First-principles data

- orthorhombic silicon carbodiimide nitride (space group #41), substitutional Ru impurity at the Si site (Ru_Si): r2SCAN (remark: this charge state isn't settled) Ru–N nearest-neighbour bond length for charge +2 1.83 Å, Δr(Ru) from the lattice site, q = +2 0.15 Å, Ru–N nearest-neighbour bond length for charge -2 2.04 Å, Δr(Ru) from the lattice site, q = -2 0.49 Å, Ru–N nearest-neighbour bond length for charge -3 1.96 Å, Δr(Ru) from the lattice site, q = -3 0.81 Å